{"compound": "Y2MnRh4P3", "space_group": "P-4m2", "method": "r2SCAN", "shortest Rh–P bond length [angstrom]": 2.27, "shortest Mn–Rh bond length [angstrom]": 2.41, "shortest Y–P bond length [angstrom]": 3.04}
{"compound": "SrAg2SnSe3S", "space_group": "P1", "method": "r2SCAN+rVV10", "shortest Sn–S bond length [angstrom]": 2.41, "shortest Ag–S bond length [angstrom]": 2.50, "shortest Sn–Se bond length [angstrom]": 2.53, "shortest Ag–Se bond length [angstrom]": 2.57, "shortest Sr–Se bond length [angstrom]": 3.25}